compound	space group	method	result
Sr3Y3MgTe8	#166	r²SCAN+rVV10	average QTAIM atomic volume of Sr 20.2 Å^3; average QTAIM atomic volume of Y 16.8 Å^3; average QTAIM atomic volume of Mg 7.2 Å^3; average QTAIM atomic volume of Te 48.7 Å^3
RaCr2(P2O7)2	#2	HSE06	calculated Eg 5.18 eV